Simulation summary

| Compound | Symmetry | System | Method | Remark | Result |
|---|---|---|---|---|---|
| Remeika phase Sn₁₃Co₄La₃ | - | - | DFT-PBE | doubtful | density of electronic states g(E) within roughly 0.4 eV on either side of the Fermi level 0.407 states/eV per atom |
| SnNbS₄ | P-3m1 | Te(S) (next to 3 Nb), site fraction 1/16 | LAK | - | density of electronic states g(E) within roughly 0.4 eV on either side of the Fermi level 0.293 states/eV per atom |
| orthorhombic osmium diboride | Pmmn | Mo(Os), site fraction 1/8 | DFT-PBE | - | density of electronic states g(E) within roughly 0.4 eV on either side of the Fermi level 0.197 states/eV per atom |
| Ni₆PtFe | P4/mmm | - | DFT-r2SCAN | - | density of electronic states g(E) within roughly 0.4 eV on either side of the Fermi level 0.917 states/eV per atom; spin polarisation of the electronic states near the Fermi level -64.47 %; largest on-site spin moment 3.107 μ_B |
| A15 PbNb₃ | Pm-3n | Al(Pb), site fraction 1/8 | DFT-r2SCAN | - | density of electronic states g(E) within roughly 0.4 eV on either side of the Fermi level 1.087 states/eV per atom |
| SnCSi₆ | R3m | neutral v(C), 32-atom supercell | vdW-DF-cx | - | density of electronic states g(E) within roughly 0.4 eV on either side of the Fermi level 0.217 states/eV per atom |
| Pb2GeSn | R3m | Sb substituting for Ge, 14.3% Sb | DFT-PBEsol | - | density of electronic states g(E) within roughly 0.4 eV on either side of the Fermi level 0.230 states/eV per atom |
| NiPd | R-3m | Cd(Pd), 25% Cd doping | DFT-PBE | - | density of electronic states g(E) within roughly 0.4 eV on either side of the Fermi level 1.316 states/eV per atom; spin polarisation of the electronic states near the Fermi level -55.25 %; net μ_spin per cell 3.377 μ_B; largest on-site spin moment 0.835 μ_B |
| Al₇CoTi₄ | Pmmm | Zn(Al) (site 2 of 5), 7.14% Zn doping | DFT-PBE | not the ground state | density of electronic states g(E) within roughly 0.4 eV on either side of the Fermi level 0.673 states/eV per atom; spin polarisation of the electronic states near the Fermi level -9.40 %; net μ_spin per cell 2.483 μ_B; largest on-site spin moment 0.973 μ_B |
| NiPdGe₂ | Pmn2₁ | - | DFT-PBE | - | density of electronic states g(E) within roughly 0.4 eV on either side of the Fermi level 0.309 states/eV per atom |
| In5GaAs2N4 | Cm | - | DFT (LDA) | - | density of electronic states g(E) within roughly 0.4 eV on either side of the Fermi level 0.072 states/eV per atom |
| Cu₂LaSi₂ | I4/mmm | Pd(Cu), 25% Pd doping | DFT-PBE | doubtful: the k-mesh, or the interpolation on it, may be too coarse | density of electronic states g(E) within roughly 0.4 eV on either side of the Fermi level 0.356 states/eV per atom |
| SnAuLa | P6₃mc | +1.2% biaxial strain in the (0001) plane | PBE+SOC | - | density of electronic states g(E) within roughly 0.4 eV on either side of the Fermi level 0.217 states/eV per atom |
| Co₂Fe₅ | Fmmm | Pt(Co), 12.5% platinum-substituted, +1.2% equibiaxial strain in (001) ∥ cubic {110} | DFT-PBE | - | density of electronic states g(E) within roughly 0.4 eV on either side of the Fermi level 0.949 states/eV per atom; spin polarisation of the electronic states near the Fermi level -25.73 %; net μ_spin per cell 62.78 μ_B; largest on-site spin moment 2.679 μ_B |
| Heusler ScCu2In | Fm-3m | Pb substituting for In, 1 in 8 | DFT-PBE | - | density of electronic states g(E) within roughly 0.4 eV on either side of the Fermi level 0.344 states/eV per atom |
| Fe₄C | Pm-3m | - | DFT (LDA) | doubtful | density of electronic states g(E) within roughly 0.4 eV on either side of the Fermi level 1.286 states/eV per atom; spin polarisation of the electronic states near the Fermi level 29.19 % |
| WGeSi | Cmcm | neutral W vacancy, 36-atom cell | rSCAN | - | density of electronic states g(E) within roughly 0.4 eV on either side of the Fermi level 0.132 states/eV per atom |
| MoTaS₄ | P-6m2 | Sb(Ta), 14.3% Sb doping | PBE+D3(BJ) | - | density of electronic states g(E) within roughly 0.4 eV on either side of the Fermi level 0.224 states/eV per atom |
| Ga₁₅ZnPt₈Li₈ | F-43m | - | SCAN | - | density of electronic states g(E) within roughly 0.4 eV on either side of the Fermi level 0.227 states/eV per atom |
| ZrNbO4 | P-4m2 | - | WC | doubtful | density of electronic states g(E) within roughly 0.4 eV on either side of the Fermi level 0.503 states/eV per atom |
| VTaTi₂Si₈ | C222 | - | revPBE | - | density of electronic states g(E) within roughly 0.4 eV on either side of the Fermi level 0.313 states/eV per atom |
| TiWTe₄ | - | 2D sheet | DFT-PBE | - | density of electronic states g(E) within roughly 0.4 eV on either side of the Fermi level 0.718 states/eV per atom |
| TaWMoS6 | - | sheet | optB88-vdW | - | density of electronic states g(E) within roughly 0.4 eV on either side of the Fermi level 0.301 states/eV per atom |
| zirconium nitride (ZrN) | P6₃/mmc | - | DFT-PBE | - | density of electronic states g(E) within roughly 0.4 eV on either side of the Fermi level 0.267 states/eV per atom |
| Si₄CGe₃ | Amm2 | neutral Fᵢ, 32-atom supercell | DFT-PBEsol | - | density of electronic states g(E) within roughly 0.4 eV on either side of the Fermi level 0.176 states/eV per atom |
| half-Heusler PtMnSb | - | neutral v(Pt), 24-atom supercell | DFT-PBEsol | - | density of electronic states g(E) within roughly 0.4 eV on either side of the Fermi level 0.340 states/eV per atom; spin polarisation of the electronic states near the Fermi level 53.20 %; net μ_spin per cell 32.17 μ_B; largest on-site spin moment 3.838 μ_B |
| Zr2S3Se | P3m1 | neutral Se-on-S antisite (site 3 of 3), 24-atom cell | DFT-r2SCAN | - | density of electronic states g(E) within roughly 0.4 eV on either side of the Fermi level 0.136 states/eV per atom |
| ordered WGe₀.₅Si₁.₅ | Cmmm | neutral v(Si) (next to 2 Ge, 3 Si and 5 W), 24-atom supercell | DFT-r2SCAN | - | density of electronic states g(E) within roughly 0.4 eV on either side of the Fermi level 0.311 states/eV per atom |
| ZrMoS3Te | P3m1 | neutral S vacancy (site 1 of 6), 36-atom cell | DFT (LDA) | doubtful: the average over energy may be far from the value at the Fermi level itself, and can even change the other way | density of electronic states g(E) within roughly 0.4 eV on either side of the Fermi level 0.245 states/eV per atom |
| Hf₃WSe₈ | Pmm2 | - | r2SCAN+D3(BJ) | - | density of electronic states g(E) within roughly 0.4 eV on either side of the Fermi level 0.327 states/eV per atom |
| Ta₃CN₂ | Amm2 | - | DFT-PBEsol | - | density of electronic states g(E) within roughly 0.4 eV on either side of the Fermi level 0.252 states/eV per atom |
| PtNiCuAl3 | P4mm | neutral Ni-on-Cu antisite, 24-atom cell | MS2 | - | density of electronic states g(E) within roughly 0.4 eV on either side of the Fermi level 0.301 states/eV per atom |